Calculations on Sc2InN3 (P-3m1) (+2% uniaxial strain along [0001]) with r2SCAN (remark: without LO-TO splitting) yield a highest-frequency Γ mode without LO–TO splitting of 625 cm-1.